crystal  space group  case  method  remark  result
chlorine-passivated (2×1) reconstruction of the silicon (001) surface, outside the reaction site  -  reaction GeH4(g) → GeH3* + H* (dissociative adsorption) at the two atoms of one dimer (bare Si and bare Si), 2.36 nm² surface cell  transition-state theory on r2SCAN+rVV10  this method missed its lab check on barriers  log10 k_ads→TS (k in s⁻¹) at 800 °C 11.1; log10 k_ads→TS (k in s⁻¹) at 1000 °C 11.3
H interstitial in 4:2:3 (In:Ga:Zn) amorphous In-Ga-Zn oxide  -  per-site values, averaged  HSE06 (relaxed in HSE06) + transition-state theory with r2SCAN prefactors  a learned potential made the glass; not checked against measurements; in r2SCAN it would probably ionise first at some sites  lg(k/s⁻¹) for the lowest-barrier H jump from metal to metal at 100 °C in charge state -1 2.7; lg(k/s⁻¹) for the lowest-barrier H jump from metal to metal at 250 °C in charge state -1 5.7; lg(k/s⁻¹) for the lowest-barrier H jump from metal to metal at 400 °C in charge state -1 7.3
Pt(111)/w-ZnO(0001)/Pt(111) capacitor in short circuit  -  8-cation-plane slab, fcc Pt epitaxially strained to the slab, atomically abrupt contacts, no domain walls  spin-polarized r2SCAN+rVV10 on geometries relaxed without spin  the same calculation in HSE06 missed its lab check; carriers spilled into the film in r2SCAN+rVV10, so barriers and fields reflect a pinned band edge, not the interface  E_C − E_F at the interface that the polarisation points away from -0.12 eV; electron barrier height for polarization directed toward the interface 0.52 eV; depth of the valence-band maximum below the electrode Fermi level (P away from the interface) 1.31 eV; Φ_p (P pointing toward the interface) 0.67 eV
pristine Cu(111)  -  full inhibitor layer of (dimethylamino)dimethyl(octyl)silane (bound by SiMe2(nOct)(NMe2) → SiC12H28N* + ½ H2), A = 1.48 nm², θ = 1.3 molecules nm⁻²  r2SCAN+rVV10  this method missed its lab check on layers' densities and losses  mean reaction energy per molecule -1.00 eV; ΔE_rxn for re-adsorbing the most weakly bound molecule -0.95 eV
H-loss channel forming WHCl4⁻ in DEA to gaseous WH2Cl4  -  -  CCSD(T)//ωB97X-D3(BJ)  not checked against measurements  thermodynamic energy threshold E_thr at 0 K -1.14 eV
gas-phase reaction Hf(CH3O)3Cp + cyclo[CH2SiH2CH2SiH2] → Hf(CH2SiH2CH2SiH2(cyclo[CHCHCHCHCH]))(CH3O)3  -  second reactant: a molecular model of a carbosilane ring of two Si; surface modeled: a low-k organosilicate  ωB97X-D3(BJ)  -  Hirshfeld charge on Hf in the product 0.81 e; product Hirshfeld net charge on the reaction-site Si 0.34 e
a-HfO2 (6.7 OH/nm²)  -  reaction [C2F3O2]* + Hf(NMe2)4 → NMe2* + [C2F3O2]Hf(NMe2)3* (Hf(NMe2)4 = tetrakis(dimethylamido)hafnium) at a full inhibitor layer of CF3COOH (bound by CF3COOH + OH* → C2O2F3* + H2O; 4.2 per nm²), less one molecule per cell,, at a gas pressure of 10 Pa, in a 1.19 nm² simulation cell  transition-state theory on rev-vdW-DF2//r2SCAN+rVV10  not checked against measurements; from a constrained structure, not a true saddle; one patch of a glass that a learned potential made; the constraint may raise the top; with estimated vibrations  log k (base 10, k in s⁻¹) for the surface reaction from the adsorbed state at 250 °C 1.1
H2O adsorbate on the (101) surface of α-cristobalite SiO2 bearing 2.4 Me3SiO– and 2.4 OH groups per nm²  -  undissociated, 0.61 molecules/nm²  r2SCAN+rVV10  one of several forms of this termination  Bader charge on the adsorbate (net, positive for electron loss) 0.01 e; vacuum energy level shift on adsorption 0.02 eV
clean InP(110)  -  reaction Al (adatom) + In (top layer) → Al (top layer) + In (adatom) (an adatom's exchange into the top layer), 1.47 nm² cell  RPBE//r2SCAN+rVV10  not checked against measurements  activation barrier 0.78 eV; reverse activation energy from an intermediate 1.70 eV
bare Ta(110) surface  -  surface Ta atom (bonded to 10 Ta, and to O of the adsorbate; level with the adsorbate-free surface's top heavy atom; one of 3 alike) beside the adsorbed product of the step Ru(dmbd)(CO)3 → Ru(dmbd)(CO)2* + CO* (dmbd = 2,3-dimethylbutadiene), surface coverage 0.81 nm⁻²  r2SCAN ΔSCF on r2SCAN+rVV10 geometries  its lab check passed, but had no case like this; the product may have lower forms  Ta 4f7/2 BE (vs. E_F, one-point calibration to experiment) 22.18 eV; E_B(Ta 4f7/2) − E_B(substrate Ta 4f7/2) 0.61 eV; initial-state component of the Ta 4f7/2 binding energy shift with respect to the substrate line 0.72 eV; core-hole screening contribution to the Ta 4f7/2 BE shift relative to the substrate signal -0.11 eV
gas-phase reaction In(allyl)Me2 → InMe2 + allyl  -  -  ωB97M-V//PBE0-D3(BJ)  not checked against measurements  reaction enthalpy for bond cleavage at 298 K 205.3 kJ/mol; Δ_rG (298 K, 1 bar) 158 kJ/mol; Δ_rG (500 K, 1 bar) 123 kJ/mol; Δ_rG (700 K, 1 bar) 89 kJ/mol
Al2O3(0001) (α phase, clean surface)  -  C atom (in CH3; bonded to 3 H, and to Al of the surface) of reacted ZnMe2 (split into CH3Zn (on O) and CH3 (on Al)), surface coverage 0.73 nm⁻²  r2SCAN on r2SCAN+rVV10 geometries  other products may be lower  C Bader charge (ground state) -0.72 e; Bader atomic charge q(C) in the core-hole final state, hole charge counted -1.33 e; adsorbate's uptake of Bader electrons in response to core ionisation (overstates the charge transfer) 0.17
the gas-phase dissociative electron attachment e⁻ + IrMe → Ir + CH3⁻  -  -  B2GP-PLYP-D3(BJ)//ωB97X-D3(BJ)  not checked against measurements  thermodynamic energy threshold E_thr at 0 K 2.90 eV
Au on free-standing 1L h-BN with a single-ring hexavacancy  -  at its final position after adsorption  r2SCAN+rVV10  -  QTAIM charge of Au -0.07 e; Hirshfeld spin moment of Au 0.38 μ_B; N↑ − N↓ 1 μ_B; shortest gold–boron distance 2.06 angstrom
3C-SiC  F-43m  vacancy of Si, net spin 1 μB at charge +1 and 0 μB at charge 0  HISS + one-dimensional multiphonon theory with HSE06 coupling  the same atoms are lower as another defect; may be a broken-symmetry spin state; the spin is unsure; such values missed their lab check badly, and real capture can be far faster  direct multiphonon-emission cross section for valence-band hole capture at 300 K, q = 0 5.6e-15 cm²
anatase TiO2  -  Bi_{Ti} defect, energetically preferred configuration in each charge state  HSE  an unsure charge correction; not checked against measurements  change in charged-state formation energy at E_F = VBM, q = +1, hydrostatic ΔV/V = +1.5% -223 meV; E_form(ε_biax = +2%) − E_form(ε_biax = 0), (001) plane, q = +1, E_F = E_V -194 meV; ΔE_f (q = +1, E_F = E_VBM) at +1% strain under uniaxial stress along [100] -35 meV
reaction NbI5(g) + 13/4 SiH3N(CH3)2(g) → NbSi2(s) + 5/4 SiI4(g) + 13/4 CH3NCH2(g) + 13/2 H2(g)  -  -  ωB97M(2) with measured sublimation enthalpies and rev-vdW-DF2's formation energy of the solid  the same calculation in ωB97M-V missed its lab check  heat of reaction at 298 K (ΔH) 1.98 eV
TaP  I41md  freestanding NW (wire axis ∥ [110], D = 0.92 nm), modeled as a periodic Ta10P10 cell of 20 atoms  PBEsol on rescaled r2SCAN geometries  -  DOS at E_F 0.498 states/(eV atom)
β-Ga2O3  C2/m  interstitial N, charge +2, spin 1/2, about C1 symmetry, nucleus: O with 1 N at 1.30 Å and 2 Ga at 1.99 to 2.17 Å, 1.3 Å from the atom with the most spin  PBEsol on HSE06 geometries  -  isotropic ¹⁷O hyperfine constant A_iso -5.97 MHz; anisotropic part b of the ¹⁷O hyperfine interaction (A∥ = a_iso + 2b) -26.5 MHz; nuclear quadrupole coupling constant of ¹⁷O -11.1 MHz; integrated spin magnetization in the atom's Voronoi volume 0.149 electrons
Cl dopant at the O site of amorphous Ga-Zn-O with cation ratio Ga:Zn = 1:5  -  site: O, original coordination: 4 Zn (1.82, 2.05, 2.12, 2.18 Å)  HISS  a learned potential made the glass; not checked against measurements; one site in one model  ΔE_rxn of O vacancy filling (½Cl2 reference, charge 0 → +1, E_F = E_C, negative when favored) -2.00 eV; ΔE_rxn of O vacancy filling (½Cl2 reference, charge +2 → +1, E_F = E_C, negative when favored) -3.02 eV
BN  F-43m  S on N's site, charge +1, atom: B with 3 N at 1.53 Å and 1 S at 1.78 Å, 1.8 Å from the defect  PBEsol ΔSCF on r2SCAN geometries  such values missed their lab check, which had only other elements  B 1s core-electron binding energy shift (ΔCEBE) relative to the pristine lattice 0.59 eV
C in place of N at the 180° domain wall on (21-30) in wurtzite AlN  -  an IDB* with a kink every 2½ cells, whose step moves those kinks, at +4% biaxial strain across the polar axis, charge -1, one defect per 83 Å² of wall  PBEsol on r2SCAN+rVV10 geometries  not checked against measurements; uncorrected for its images' field, which can attract the wall  binding energy of the defect to the domain wall, positive for attraction 0.062 eV; absolute energy difference between the two domains 0.000 eV
amorphous In-Zn mixed oxide with a molar In-to-Zn ratio of 1:5  -  O atom (bonded to 1 In and 3 Zn at 1.95 to 2.22 Å), defect-free quenched configuration #2  r2SCAN with semicore states  such values missed their lab check; a learned potential made the glass  ¹⁷O C_Q 2.13 MHz
dissociation of NiS⁻ into Ni and S⁻ in the gas phase  -  -  ωB97M-V//ωB97X-D3(BJ)  not checked against measurements; a ground state's spin is unsure  dissociation energy at 0 K 3.08 eV
rutile-structured TiO2 with 2 aluminum substituted for titanium and 1 missing oxygen atom per 16 formula units  -  lowest-energy configuration found, (100) film under +2% biaxial strain, space group P1, ideal rutile axes  r2SCAN+rVV10  not checked against measurements; the rutile cell can't hold a distortion that may lower it  cell length a 4.467 angstrom; length of lattice vector b 4.660 angstrom; c-axis lattice constant 3.000 angstrom; formula-unit volume 31.21 Å³; maximum angular distortion of the unit cell from 90° 1.1 °
CoSi2  Fm-3m  fluorite-type structure, in biaxial tension in (110), equal strains in the plane, free along its normal  r²SCAN  past the first instability in r2SCAN  in-plane normal stress σ_[001] at σ_max (+ for tension) 22.7 GPa; in-plane normal stress perpendicular to [001] at maximum stress (tension positive) 23.0 GPa; min. Si-Si distance at max. stress (neighbors defined at zero strain) 2.58 angstrom; longest Si–Si bond length at peak stress (bonds as defined in the unstrained crystal) 3.46 angstrom; d_min(Co–Si) at peak stress (neighbor pairs of the unstrained lattice) 2.35 angstrom; length of the longest original Co–Si bond at the stress maximum 2.50 angstrom
Bi substituting for Al at the Σ7 (321)[-111] symmetric tilt grain boundary in fcc Al  -  uniaxial tensile strain along the GB normal at 0 K with fixed transverse dimensions, one bismuth atom per 0.30 nm² of GB, bicrystal of 52 sites, 4.9 Å wide at its narrowest, 14 Å between GBs  RPBE  not checked against measurements; a rearranged structure's, as it gave way in part first, so it may depend much on the loading steps; usually a few % past an instability  maximum normal stress in a first-principles tensile test 6.1 GPa
conversion of adsorbed CH3C(O)NC and adsorbed oxygen into adsorbed CH2C(O)NC and adsorbed OH on Ru(10-15)  -  -  rev-vdW-DF2  this method missed its lab check; the barrier may be too low, as DFT didn't follow the whole path  activation barrier from reactants adsorbed at infinite separation 1.43 eV
amorphous Ga-Zn mixed oxide with a molar Ga-to-Zn ratio of 1:1  -  O atom (bonded to 2 Ga and 1 Zn at 1.79 to 1.95 Å), defect-free quenched configuration #1  r2SCAN with semicore states  such values missed their lab check; a learned potential made the glass  ¹⁷O C_Q 5.26 MHz
gas-phase dissociation SeMe(iPr) → Se(iPr) + CH3  -  -  r2SCAN-D4//ωB97X-D3(BJ)  not checked against measurements  0 K bond dissociation energy 2.46 eV
NbP  I41md  freestanding NW (wire axis ∥ [110], D = 0.42 nm), modeled as a periodic Nb2P2 cell of 4 atoms  PBEsol on rescaled r2SCAN geometries  not checked against measurements; the relaxation wasn't fully converged  formation energy per atom relative to the parent bulk crystal at 0 K 2.143 eV per atom; surface excess energy based on nominal area at 0 K 2.26 J/m²
Ga-P bond breaking by acid hydrolysis (H3O⁺, aqueous) in the Ga(OH)2(H2O)-PH2 cluster model of GaP  -  hydrolysis in 1 M etchant with 2 extra explicit solvent waters  r2SCAN-D4/SMD//B3LYP-D4  this method missed its lab check; the metal has fewer neighbors than in many solids, so may react far more easily than its film; the metal may hold too few waters; ωB97M-V's barriers on metals are below measured ones  activation free energy at 25 °C (largest rise from the reactants or any earlier minimum) 54.8 kJ/mol; per-bond log10 TST rate (rate in s⁻¹) for 1 M etchant at T = 25 °C 3.2